When a nearest-neighbor C<sub>O</sub>–H<sub>i</sub> pair in ferroelectric orthorhombic hafnium oxide (charge -3, at a 4-fold site of O, C1 symmetry, local vibrational mode: the 4th highest of 4) is calculated with r2SCAN meta-GGA (remark: its lab check passed, but had no case like this), the harmonic frequency ω is 846 cm^-1 and the harmonic wavenumber ν̃ with the defect's carbon-12 atom replaced by carbon-13 is 821 cm^-1.
We ran RPBE at r2SCAN's lattice on a nearest-neighbor B<sub>Si</sub>–C<sub>i</sub> pair in 4H-silicon carbide (4H polytype, charge +1, Cs symmetry, local vibrational mode: the 2nd highest of 5) and found that its harmonic frequency ω is 1129 cm^-1.
We ran PBEsol at r2SCAN's lattice on Sb on Si's site next to interstitial C in diamond cubic Si (Fd-3m) (charge 0, Cs symmetry, local vibrational mode: the highest of 3) and found that its harmonic frequency calculated in the 64-atom host supercell with one k-point is 1023 cm^-1.
We ran rev-vdW-DF2 on the band of the bend of OH bonded to Si (mixed with the Si-O stretch of OH bonded to Si; motion of the slab's own bonds; the higher in wavenumber of 2 such; one mode per cell) at the reacting site before the step O-H* + SiHCl3 → O-SiHCl2* + HCl on a-SiO<sub>2</sub> terminated by OH at an areal density of 4.1 nm⁻² (1.5 nm² cell) (remark: such values missed their lab check in r2SCAN+rVV10; one small patch, and a learned potential made the glass; less sure, as it couples to atoms that were held) and found that its harmonic frequency ω is 852 cm^-1.